formula, space group, system, functional, local spin population from Voronoi analysis [electrons]
monoclinic HfO2, P21/c, "Ta on Hf's site next to Y on Hf's site, charge -1, spin 1/2, about C1 symmetry, nucleus: Y with 7 O at 2.17 to 2.36 Å, part of the defect, 3.31 Å from the atom with the most spin", PBEsol on HSE06 geometries, 0.002